First-principles data

amorphous Ga-Zn oxide (Ga:Zn = 5:1), O atom (bonded to 2 Ga and 1 Zn; 2.61 Å from the defect) at interstitial H (charge -1; as H on metal; nearest metals Ga at 1.5 Å, Ga at 2.4 Å, Ga at 2.6 Å, Ga at 3.0 Å and Ga at 3.1 Å)
functional: DFT (r2SCAN)
remark: such values missed their lab check; a learned potential made the glass; usually not the lowest form at this charge
C_Q(¹⁷O): 5.11 MHz
electric field gradient asymmetry parameter: 0.44

a-InZnO (In:Zn = 5:1), O atom (bonded to 3 In at 2.04 to 2.28 Å), defect-free, melt-quenched sample 6
functional: DFT (r2SCAN)
remark: such values missed their lab check; a learned potential made the glass
C_Q(¹⁷O): 4.94 MHz
electric field gradient asymmetry parameter: 0.43

amorphous mixed oxide of indium, gallium and zinc in the atomic proportions 5:1:6, O atom (bonded to 2 In and 2 Zn; 2.94 Å from the defect) at an O vacancy holding one H (charge +1; as H on metal; the missing O was bonded to 2 In and 2 Zn; nearest metals In at 1.8 Å, In at 2.1 Å, Zn at 2.4 Å, Zn at 2.7 Å and Zn at 2.9 Å)
functional: LAK on r²SCAN geometries
remark: such values missed their lab check; a learned potential made the glass; includes a lasting rearrangement of the glass
C_Q(¹⁷O): -1.76 MHz

amorphous mixed oxide of indium, gallium and zinc in the atomic proportions 3:2:1, O atom (bonded to 2 In and 2 Ga; 3.29 Å from the defect) at interstitial H (charge -1; as H on metal; nearest metals In at 1.8 Å, In at 2.2 Å, Ga at 3.0 Å, Zn at 3.6 Å and In at 3.7 Å)
functional: DFT (r2SCAN)
remark: such values missed their lab check; a learned potential made the glass; usually not the lowest form at this charge; includes a lasting rearrangement of the glass
C_Q(¹⁷O): 3.31 MHz
electric field gradient asymmetry parameter: 0.60

a-GaZnO (Ga:Zn = 1:2), O atom (bonded to 1 Ga and 3 Zn; 2.73 Å from the defect) at interstitial H (charge +1; as a hydroxyl; nearest metals Ga at 2.4 Å, Zn at 2.5 Å, Zn at 2.6 Å, Zn at 2.8 Å and Ga at 2.9 Å)
functional: DFT (r2SCAN)
remark: such values missed their lab check; a learned potential made the glass; includes a lasting rearrangement of the glass
C_Q(¹⁷O): -3.23 MHz
electric field gradient asymmetry parameter: 0.79

amorphous mixed oxide of indium, gallium and zinc in the atomic proportions 5:1:3, O atom (bonded to 2 In and 1 Zn at 2.07 to 2.15 Å), defect-free, melt-quenched sample 5
functional: HSE06 on r²SCAN geometries
remark: such values missed their lab check; a learned potential made the glass
C_Q(¹⁷O): 3.68 MHz

amorphous In-Zn oxide (In:Zn = 2:1), O atom (bonded to 3 In and 1 Zn; 3.70 Å from the defect) at interstitial H (charge +1; as a hydroxyl; nearest metals Zn at 2.5 Å, In at 2.6 Å, In at 2.6 Å, Zn at 2.7 Å and In at 2.8 Å)
functional: HSE06 on r²SCAN geometries
remark: such values missed their lab check; a learned potential made the glass; the sign means little, as η is near 1
C_Q(¹⁷O): 1.55 MHz

amorphous In-Ga oxide (In:Ga = 2:1), O atom (bonded to 2 In and 2 Ga; 3.43 Å from the defect) at an O vacancy (charge +2; the missing O was bonded to 2 In and 1 Ga; nearest metals In at 2.2 Å, In at 2.2 Å, Ga at 2.9 Å, In at 3.1 Å and Ga at 3.2 Å)
functional: HSE06 on r²SCAN geometries
remark: such values missed their lab check; a learned potential made the glass; the sign means little, as η is near 1
C_Q(¹⁷O): -1.99 MHz

amorphous In-Ga-Zn oxide (In:Ga:Zn = 10:1:1), O atom (bonded to 2 In and 1 Ga; 3.33 Å from the defect) at an O vacancy (charge 0; the missing O was bonded to 2 In and 1 Ga; nearest metals In at 1.7 Å, Ga at 1.8 Å, In at 2.6 Å, Zn at 3.7 Å and Ga at 3.8 Å)
functional: LAK on r²SCAN geometries
remark: such values missed their lab check; a learned potential made the glass
C_Q(¹⁷O): 4.61 MHz

amorphous mixed oxide of indium, gallium and zinc in the atomic proportions 1:4:1, O atom (bonded to 2 Ga and 1 Zn; 2.60 Å from the defect) at an O vacancy holding one H (charge -1; as H on metal; the missing O was bonded to 1 In and 2 Ga; nearest metals Ga at 1.8 Å, Ga at 2.0 Å, In at 2.5 Å, Zn at 3.3 Å and Ga at 3.4 Å)
functional: HSE06 on r²SCAN geometries
remark: such values missed their lab check; a learned potential made the glass; it may ionize in a larger cell; metals trap two of the electrons, and in HSE06 such forms are almost never as stable as charge +1
C_Q(¹⁷O): 5.55 MHz

a-InGaO (In:Ga = 1:5), O atom (bonded to 3 Ga; 3.85 Å from the defect) at interstitial H (charge -1; as a hydroxyl; nearest metals Ga at 2.4 Å, Ga at 2.5 Å, Ga at 2.5 Å, Ga at 2.7 Å and Ga at 2.8 Å)
functional: DFT (r2SCAN)
remark: such values missed their lab check; a learned potential made the glass; metals trap two of the electrons, and in HSE06 such forms are almost never as stable as charge +1
C_Q(¹⁷O): 5.21 MHz
electric field gradient asymmetry parameter: 0.32

amorphous InGaZnO4 of low density (4.75 g/cm³), O atom (bonded to 1 Ga and 2 Zn; 3.82 Å from the defect) at interstitial H (charge -1; as a hydroxyl; nearest metals Zn at 2.6 Å, Zn at 2.7 Å, In at 3.0 Å, Ga at 3.5 Å and In at 3.8 Å)
functional: HSE06 on r²SCAN geometries
remark: such values missed their lab check; a learned potential made the glass; the structure isn't a minimum in HSE06; metals trap two of the electrons, and in HSE06 such forms are almost never as stable as charge +1; includes a lasting rearrangement of the glass
C_Q(¹⁷O): 5.82 MHz

a-InGaO (In:Ga = 1:1), O atom (bonded to 1 In and 2 Ga at 1.90 to 2.30 Å), defect-free, melt-quenched sample 8
functional: DFT (r2SCAN)
remark: such values missed their lab check; a learned potential made the glass
C_Q(¹⁷O): 5.17 MHz
electric field gradient asymmetry parameter: 0.49

amorphous mixed oxide of indium, gallium and zinc in the atomic proportions 4:1:1, O atom (bonded to 4 In; 3.29 Å from the defect) at interstitial H (charge -1; as a hydroxyl; nearest metals In at 2.6 Å, In at 2.7 Å, In at 2.7 Å, In at 3.0 Å and In at 3.1 Å)
functional: LAK on r²SCAN geometries
remark: such values missed their lab check; a learned potential made the glass; it may ionize in a larger cell; metals trap two of the electrons, and in HSE06 such forms are almost never as stable as charge +1; the sign means little, as η is near 1
C_Q(¹⁷O): 2.21 MHz

amorphous In-Ga oxide (In:Ga = 1:2), O atom (bonded to 2 In and 1 Ga; 3.44 Å from the defect) at an O vacancy holding one H (charge -1; as H on metal; the missing O was bonded to 3 Ga; nearest metals Ga at 2.0 Å, Ga at 2.0 Å, Ga at 2.6 Å, In at 3.2 Å and Ga at 3.3 Å)
functional: HSE06 on r²SCAN geometries
remark: such values missed their lab check; a learned potential made the glass; metals trap two of the electrons, and in HSE06 such forms are almost never as stable as charge +1
C_Q(¹⁷O): 5.59 MHz

a-GaZnO (Ga:Zn = 1:1), O atom (bonded to 2 Ga and 1 Zn at 1.82 to 1.94 Å) (the lower in coupling of 2 such), defect-free, melt-quenched sample 7
functional: HSE06 on r²SCAN geometries
remark: such values missed their lab check; a learned potential made the glass
C_Q(¹⁷O): 4.24 MHz